AgCsS3Zr (P21/m) by an optimally tuned hybrid with spin-orbit coupling → computed band gap 2.0 eV
DyCo2In (Pmma) by r2SCAN → volume 18 Å³ per atom
Al2FeRe2Ti (C2/m) by r2SCAN → spin polarisation of the current, negative for the minority spin 0.00 %, lowest plasma frequency of any direction 2.25 eV, highest plasma frequency of any direction 3.44 eV, resistivity times mean free path 18.6 10⁻¹⁶ Ω m², resistivity times mean free path, along the best axis 13.9 10⁻¹⁶ Ω m², resistivity times mean free path, along the worst axis 28.0 10⁻¹⁶ Ω m²
AgCs5P2 (P63/mmc) by HSE06 → computed least direct gap 1.30 eV, computed band gap with spin-orbit coupling 0.88 eV
ordered In0.5Al0.5F3 (P21/c), no spin by r2SCAN+rVV10 → formation energy -3.4 eV per atom
ordered Mg0.5Cd0.5Te (Cmmm), neutral v_Cd by r2SCAN → change of the net moment by a vacancy 0.00 μB
Ti4Ge2N3 (P63/mmc) by r2SCAN → formation energy -1.4 eV per atom
Co2Ga7Mg3 (C2/c) by r2SCAN → computed band gap 0.0 eV
Hg4Sb2Yb5 (P-3m1) by a learned potential, on a structure that the potential relaxed and DFT didn't → volume by a learned potential, on a structure that it relaxed and DFT didn't 28.13 Å³ per atom, formation energy by a learned potential, on a structure that it relaxed and DFT didn't -0.740 eV per atom, energy above rivals by a learned potential, on a structure that it relaxed and DFT didn't 82 meV per atom
BiAlSn6O16 (Cm) by r2SCAN → shear modulus 95 GPa, Young's modulus 246 GPa
PtS2Y4 (Cmcm) by r2SCAN, with the LDA for the positron → positron lifetime in the perfect crystal 194 ps
Ba7Cu4Ir4O24Pd (Cmm2) by r2SCAN+U → density 7.57 g/cm³, energy above competing phases 81 meV/atom
GeNiO6Te (P312) by HSE06 → volume 11 Å³ per atom
BiMg6O9Y (P21/m) by r2SCAN+U → magnetic moment 0.0 μB per atom
HfO4Te (Pna21) by r2SCAN → volume 13 Å³ per atom
Mo3S8 (P3m1) by DD-r2SCANH with spin-orbit coupling → computed band gap 1.9 eV
ZnBeS2 (I-42d) by DD-RSH-CAM with spin-orbit coupling → computed band gap 4.7 eV
AlBiO6SrTi (R3) by r2SCAN → volume 12 Å³ per atom
Lu2Te3 (R-3m) by HSE06 → computed band gap 1.6 eV
AsBa2CuS3Sr2 (P63/mmc), (11-20) surface plane by r2SCAN → surface energy 0.8 J/m²
CrGe4Sc2Se12Zr (C2) by r2SCAN+rVV10 → volume 25 Å³ per atom
Ag2O8Te3 (P21/c) by r2SCAN → shear modulus 29 GPa, Young's modulus 72 GPa
B6O (Cmcm) by r2SCAN → formation energy -0.8 eV per atom
AlO6TaZr (P321) by r2SCAN → density 6.73 g/cm³, energy above competing phases 35 meV/atom, cohesive energy 7.16 eV/atom